Computed values

Crystal; Functional; Remark; log10 k at 100 °C (high-pressure limit, k in cm³ molecule⁻¹ s⁻¹); log10 k at 200 °C (high-pressure limit, k in cm³ molecule⁻¹ s⁻¹); log10 k at 300 °C (high-pressure limit, k in cm³ molecule⁻¹ s⁻¹); log10 k at 400 °C (high-pressure limit, k in cm³ molecule⁻¹ s⁻¹)
homogeneous gas reaction in which CoCl₂ and SiH₂Cl₂ swap ligands to yield CoHCl and SiHCl₃; transition-state theory with Eckart tunneling on r2SCAN-D4//ωB97X-D3(BJ); not checked against measurements; -19.8; -18.4; -17.6; -17.0
the gas-phase protolysis GeCl2(OCH3)2 + CH3OH → GeCl(OCH3)3 + HCl; transition-state theory with Eckart tunneling on PBE0-D3(BJ)//ωB97X-D3(BJ); the same calculation in ωB97M-V missed its lab check on rates; -22.5; -20.8; -19.7; -18.9